* BaAgPdF6 [#1]: DFT (r2SCAN) square root of the per-axis mean-square displacement (MSD) of Ag at 0 K 0.056 Å, square root of the per-axis mean-square displacement (MSD) of Ba at 0 K 0.039 Å, square root of the per-axis mean-square displacement (MSD) of Pd at 0 K 0.037 Å, square root of the per-axis mean-square displacement (MSD) of F at 0 K 0.069 Å
* Cu2CdSnSe2S2 [C2]: DFT (r2SCAN) square root of the per-axis mean-square displacement (MSD) of Cu at 0 K 0.056 Å, square root of the per-axis mean-square displacement (MSD) of Cd at 0 K 0.046 Å, square root of the per-axis mean-square displacement (MSD) of Sn at 0 K 0.039 Å, square root of the per-axis mean-square displacement (MSD) of Se at 0 K 0.044 Å, square root of the per-axis mean-square displacement (MSD) of S at 0 K 0.052 Å
* Cu3POSe3 [#8]: DFT (r2SCAN) square root of the per-axis mean-square displacement (MSD) of Cu at 0 K 0.057 Å, square root of the per-axis mean-square displacement (MSD) of P at 0 K 0.046 Å, square root of the per-axis mean-square displacement (MSD) of O at 0 K 0.064 Å, square root of the per-axis mean-square displacement (MSD) of Se at 0 K 0.044 Å
* BaAg2SiSeS3 [#1]: DFT (r2SCAN) square root of the per-axis mean-square displacement (MSD) of Ag at 0 K 0.056 Å, square root of the per-axis mean-square displacement (MSD) of Ba at 0 K 0.043 Å, square root of the per-axis mean-square displacement (MSD) of Si at 0 K 0.049 Å, square root of the per-axis mean-square displacement (MSD) of Se at 0 K 0.045 Å, square root of the per-axis mean-square displacement (MSD) of S at 0 K 0.055 Å
* alpha-SbO2: DFT (r2SCAN) square root of the per-axis mean-square displacement (MSD) of Sb at 0 K 0.031 Å, square root of the per-axis mean-square displacement (MSD) of O at 0 K 0.056 Å
* TeS [#1]: r²SCAN+rVV10 square root of the per-axis mean-square displacement (MSD) of Te at 0 K 0.045 Å, square root of the per-axis mean-square displacement (MSD) of S at 0 K 0.061 Å
* SrZrGe2O7 [#5]: DFT (r2SCAN) square root of the per-axis mean-square displacement (MSD) of Sr at 0 K 0.043 Å, square root of the per-axis mean-square displacement (MSD) of Zr at 0 K 0.033 Å, square root of the per-axis mean-square displacement (MSD) of Ge at 0 K 0.035 Å, square root of the per-axis mean-square displacement (MSD) of O at 0 K 0.059 Å
* LiSrPO4 [#169]: DFT (r2SCAN) square root of the per-axis mean-square displacement (MSD) of Li at 0 K 0.079 Å, square root of the per-axis mean-square displacement (MSD) of Sr at 0 K 0.042 Å, square root of the per-axis mean-square displacement (MSD) of P at 0 K 0.041 Å, square root of the per-axis mean-square displacement (MSD) of O at 0 K 0.061 Å
* Sr2GeO4 [Ama2]: DFT (r2SCAN) square root of the per-axis mean-square displacement (MSD) of Sr at 0 K 0.044 Å, square root of the per-axis mean-square displacement (MSD) of Ge at 0 K 0.038 Å, square root of the per-axis mean-square displacement (MSD) of O at 0 K 0.063 Å
* LaRhAs [#109]: DFT (r2SCAN) square root of the per-axis mean-square displacement (MSD) of La at 0 K 0.039 Å, square root of the per-axis mean-square displacement (MSD) of Rh at 0 K 0.041 Å, square root of the per-axis mean-square displacement (MSD) of As at 0 K 0.042 Å
* HoCrO4 [#98]: r²SCAN+U square root of the per-axis mean-square displacement (MSD) of Ho at 0 K 0.030 Å, square root of the per-axis mean-square displacement (MSD) of Cr at 0 K 0.036 Å, square root of the per-axis mean-square displacement (MSD) of O at 0 K 0.060 Å
* mohite (Cu2SnS3): DFT (r2SCAN) square root of the per-axis mean-square displacement (MSD) of Cu at 0 K 0.054 Å, square root of the per-axis mean-square displacement (MSD) of Sn at 0 K 0.039 Å, square root of the per-axis mean-square displacement (MSD) of S at 0 K 0.051 Å
* NaC2O3N2H3 [#11]: DFT (r2SCAN) square root of the per-axis mean-square displacement (MSD) of Na at 0 K 0.070 Å, square root of the per-axis mean-square displacement (MSD) of C at 0 K 0.067 Å, square root of the per-axis mean-square displacement (MSD) of O at 0 K 0.072 Å, square root of the per-axis mean-square displacement (MSD) of N at 0 K 0.064 Å, square root of the per-axis mean-square displacement (MSD) of H at 0 K 0.135 Å
* NaPO3NH3 [#173]: DFT (r2SCAN) square root of the per-axis mean-square displacement (MSD) of Na at 0 K 0.065 Å, square root of the per-axis mean-square displacement (MSD) of P at 0 K 0.045 Å, square root of the per-axis mean-square displacement (MSD) of O at 0 K 0.063 Å, square root of the per-axis mean-square displacement (MSD) of N at 0 K 0.060 Å, square root of the per-axis mean-square displacement (MSD) of H at 0 K 0.125 Å
* Cu2MgSiSe2S2 [#5]: DFT (r2SCAN) square root of the per-axis mean-square displacement (MSD) of Cu at 0 K 0.054 Å, square root of the per-axis mean-square displacement (MSD) of Mg at 0 K 0.062 Å, square root of the per-axis mean-square displacement (MSD) of Si at 0 K 0.048 Å, square root of the per-axis mean-square displacement (MSD) of Se at 0 K 0.043 Å, square root of the per-axis mean-square displacement (MSD) of S at 0 K 0.051 Å
* La2(C3H2O6)3·6H2O [#155]: r²SCAN+rVV10 square root of the per-axis mean-square displacement (MSD) of La at 0 K 0.036 Å, square root of the per-axis mean-square displacement (MSD) of H at 0 K 0.138 Å, square root of the per-axis mean-square displacement (MSD) of C at 0 K 0.056 Å, square root of the per-axis mean-square displacement (MSD) of O at 0 K 0.073 Å